First-principles data

When AgCoScF₆ in No. 163 is calculated with r2SCAN+U, the mean net atomic charge of Ag from Bader analysis is 0.83 e, the mean net atomic charge of Co from Bader analysis is 1.54 e, the mean net atomic charge of Sc from Bader analysis is 2.24 e and the mean net atomic charge of F from Bader analysis is -0.77 e.
We ran r²SCAN on Sr₂YPt₄Ge₃ in No. 115 and found that its mean net atomic charge of Sr from Bader analysis is 1.41 e, its mean net atomic charge of Y from Bader analysis is 1.65 e, its mean net atomic charge of Pt from Bader analysis is -1.17 e and its mean net atomic charge of Ge from Bader analysis is 0.07 e.
When Rb₄PuO₄ in No. 12 is calculated with r2SCAN+rVV10, the mean net atomic charge of Rb from Bader analysis is 0.68 e, the mean net atomic charge of Pu from Bader analysis is 2.46 e and the mean net atomic charge of O from Bader analysis is -1.24 e.
When Cs₄Ge₂S₇ in No. 15 is calculated with r2SCAN+rVV10, the mean net atomic charge of Cs from Bader analysis is 0.82 e, the mean net atomic charge of Ge from Bader analysis is 1.39 e and the mean net atomic charge of S from Bader analysis is -0.87 e.
We ran r²SCAN on Hf₄GaSi₃ in No. 25 and found that its mean net atomic charge of Hf from Bader analysis is 1.35 e, its mean net atomic charge of Ga from Bader analysis is -1.17 e and its mean net atomic charge of Si from Bader analysis is -1.41 e.
We ran r2SCAN+rVV10 on Sr₄CaSe₅ in No. 139 and found that its mean net atomic charge of Sr from Bader analysis is 1.50 e, its mean net atomic charge of Ca from Bader analysis is 1.53 e and its mean net atomic charge of Se from Bader analysis is -1.50 e.
We ran r²SCAN on La₃RhAu₂ in No. 12 and found that its mean net atomic charge of La from Bader analysis is 1.47 e, its mean net atomic charge of Rh from Bader analysis is -1.71 e and its mean net atomic charge of Au from Bader analysis is -1.35 e.
We ran r2SCAN+rVV10 on KInAl₂Cl₈ in No. 148 and found that its mean net atomic charge of K from Bader analysis is 0.90 e, its mean net atomic charge of In from Bader analysis is 0.86 e, its mean net atomic charge of Al from Bader analysis is 2.46 e and its mean net atomic charge of Cl from Bader analysis is -0.83 e.
We ran r²SCAN on RbSbF₅ in No. 1 and found that its mean net atomic charge of Rb from Bader analysis is 0.93 e, its mean net atomic charge of Sb from Bader analysis is 2.78 e and its mean net atomic charge of F from Bader analysis is -0.74 e.
We ran r2SCAN+rVV10 on Pt₂Te₃ in No. 166 and found that its mean net atomic charge of Pt from Bader analysis is -0.41 e and its mean net atomic charge of Te from Bader analysis is 0.28 e.
When Fr₃Ca₂I₂Cl₅ in No. 139 is calculated with r2SCAN+rVV10, the mean net atomic charge of Fr from Bader analysis is 0.85 e, the mean net atomic charge of Ca from Bader analysis is 1.58 e, the mean net atomic charge of I from Bader analysis is -0.79 e and the mean net atomic charge of Cl from Bader analysis is -0.83 e.
We ran r2SCAN+U on K₄Fe₂O₅ in No. 14 and found that its mean net atomic charge of K from Bader analysis is 0.82 e, its mean net atomic charge of Fe from Bader analysis is 1.71 e and its mean net atomic charge of O from Bader analysis is -1.34 e.
When Pb₆Sb₂AsI₃ in No. 12 is calculated with r2SCAN+rVV10, the mean net atomic charge of Pb from Bader analysis is 0.69 e, the mean net atomic charge of Sb from Bader analysis is -0.75 e, the mean net atomic charge of As from Bader analysis is -0.95 e and the mean net atomic charge of I from Bader analysis is -0.57 e.
We ran r2SCAN+rVV10 on Hf₂AsTe₂ in No. 166 and found that its mean net atomic charge of Hf from Bader analysis is 1.73 e, its mean net atomic charge of As from Bader analysis is -1.77 e and its mean net atomic charge of Te from Bader analysis is -0.85 e.
When Sn₁₃O₁₀F₆ in No. 15 is calculated with r²SCAN, the mean net atomic charge of Sn from Bader analysis is 1.40 e, the mean net atomic charge of O from Bader analysis is -1.33 e and the mean net atomic charge of F from Bader analysis is -0.82 e.
We ran r²SCAN on Ca₃Rh₃Zn in No. 63 and found that its mean net atomic charge of Ca from Bader analysis is 1.32 e, its mean net atomic charge of Rh from Bader analysis is -1.29 e and its mean net atomic charge of Zn from Bader analysis is -0.07 e.
When Ba₃Cu₂O₄F₂ in No. 139 is calculated with r2SCAN+U, the mean net atomic charge of Ba from Bader analysis is 1.58 e, the mean net atomic charge of Cu from Bader analysis is 1.05 e, the mean net atomic charge of O from Bader analysis is -1.28 e and the mean net atomic charge of F from Bader analysis is -0.87 e.
When FePd₅As in No. 123 is calculated with r²SCAN, the mean net atomic charge of Fe from Bader analysis is 0.86 e, the mean net atomic charge of Pd from Bader analysis is -0.21 e and the mean net atomic charge of As from Bader analysis is 0.17 e.
When BaRhInGe in P4/nmm is calculated with r²SCAN, the mean net atomic charge of Ba from Bader analysis is 1.24 e, the mean net atomic charge of Rh from Bader analysis is -0.58 e, the mean net atomic charge of In from Bader analysis is -0.40 e and the mean net atomic charge of Ge from Bader analysis is -0.26 e.
We ran r²SCAN on NbAs in No. 109 and found that its mean net atomic charge of Nb from Bader analysis is 1.12 e and its mean net atomic charge of As from Bader analysis is -1.12 e.
When AcOs₂Si₂ in No. 139 is calculated with r²SCAN, the mean net atomic charge of Ac from Bader analysis is 1.76 e, the mean net atomic charge of Os from Bader analysis is -1.47 e and the mean net atomic charge of Si from Bader analysis is 0.59 e.
When Hf₄FeNi in No. 97 is calculated with r²SCAN, the mean net atomic charge of Hf from Bader analysis is 0.89 e, the mean net atomic charge of Fe from Bader analysis is -1.73 e and the mean net atomic charge of Ni from Bader analysis is -1.83 e.
We ran r²SCAN on TaV₂B in No. 63 and found that its mean net atomic charge of Ta from Bader analysis is 0.53 e, its mean net atomic charge of V from Bader analysis is 0.60 e and its mean net atomic charge of B from Bader analysis is -1.74 e.
We ran r2SCAN+rVV10 on C7H4N2O2 in P212121 and found that its mean net atomic charge of C from Bader analysis is 0.24 e, its mean net atomic charge of H from Bader analysis is 0.13 e, its mean net atomic charge of O from Bader analysis is -0.49 e and its mean net atomic charge of N from Bader analysis is -0.61 e.
We ran r²SCAN on Ca2Pd3Sb4 in I4/mmm and found that its mean net atomic charge of Ca from Bader analysis is 1.45 e, its mean net atomic charge of Pd from Bader analysis is -0.65 e and its mean net atomic charge of Sb from Bader analysis is -0.23 e.
When matlockite-type BaBrF in No. 129 is calculated with r2SCAN+rVV10, the mean net atomic charge of Ba from Bader analysis is 1.64 e, the mean net atomic charge of Br from Bader analysis is -0.78 e and the mean net atomic charge of F from Bader analysis is -0.86 e.
When Y₄Zr₃O₁₂ in No. 2 is calculated with r²SCAN, the mean net atomic charge of Y from Bader analysis is 2.24 e, the mean net atomic charge of Zr from Bader analysis is 2.66 e and the mean net atomic charge of O from Bader analysis is -1.41 e.
We ran r²SCAN on Eu2F5 in C2/c and found that its mean net atomic charge of Eu from Bader analysis is 2.04 e and its mean net atomic charge of F from Bader analysis is -0.82 e.
We ran r²SCAN on SrRuF₅ in No. 15 and found that its mean net atomic charge of Sr from Bader analysis is 1.75 e, its mean net atomic charge of Ru from Bader analysis is 1.84 e and its mean net atomic charge of F from Bader analysis is -0.72 e.
We ran r²SCAN on AgIn₃ in No. 166 and found that its mean net atomic charge of Ag from Bader analysis is -0.28 e and its mean net atomic charge of In from Bader analysis is 0.09 e.
When SrTa2F11 in Ibam is calculated with r²SCAN, the mean net atomic charge of Sr from Bader analysis is 1.78 e, the mean net atomic charge of Ta from Bader analysis is 3.09 e and the mean net atomic charge of F from Bader analysis is -0.72 e.
We ran r2SCAN+rVV10 on Sn₄AsSeS₂ in No. 10 and found that its mean net atomic charge of Sn from Bader analysis is 0.95 e, its mean net atomic charge of As from Bader analysis is -0.88 e, its mean net atomic charge of Se from Bader analysis is -0.90 e and its mean net atomic charge of S from Bader analysis is -1.01 e.